compound; space group; theory; remark; E_mix (ref. Sc2Si2O7 and Sc2Ge2O7, both Fd-3m) [meV atom⁻¹]
Sc2SiGeO7; Imma; HSE06; doubtful: it includes the strain energy of another functional's geometry; 2.071